rhombohedral GeSi₁₃ (R3m), Va_Si[0] (site 10 of 13), 42-atom cell, Si-rich
functional: PBEsol
remark: doubtful: it includes the strain energy of another functional's geometry
defect formation energy: 3.51 eV

inverse spinel magnesium gallate (Imma), Hᵢ[0], 28-atom cell, from the pure elements
functional: optB86b-vdW
remark: doubtful: it includes the strain energy of another functional's geometry
defect formation energy: 2.42 eV

beta-Ge3N4 (P63/m), neutral Ge interstitial, 28-atom cell, Ge-rich
functional: PBE
remark: doubtful: it includes the strain energy of another functional's geometry
defect formation energy: 4.77 eV

monoclinic AlGa₃O₆ (Cm), Va_O[0] (site 3 of 6), 40-atom cell, from the pure elements
functional: r2SCAN
remark: doubtful: it includes the strain energy of another functional's geometry
defect formation energy: 5.44 eV

monoclinic Nb₂O₃PdS₃ (Cm), Va_O[0] (site 2 of 3), 27-atom cell, from the pure elements
functional: MACE-MPA-0 (machine-learned potential)
remark: doubtful: it includes the strain energy of another functional's geometry
defect formation energy: 2.08 eV

rhombohedral CHf₂N (R3̄m), C_N[0], 28-atom cell, from the pure elements
functional: PW91
remark: doubtful: it includes the strain energy of another functional's geometry
defect formation energy: 1.94 eV

tetragonal Hf₃O₈Zr (I4̄2m), Hᵢ[0], 24-atom cell, from the pure elements
functional: MACE-MPA-0+D3(BJ) (machine-learned potential)
defect formation energy: 0.63 eV

trigonal AsGa₃Sb₂ (P3m1), Va_Ga[0] (next to 4 Sb), 24-atom cell, from the pure elements
functional: LDA
remark: doubtful: it includes the strain energy of another functional's geometry
defect formation energy: 2.27 eV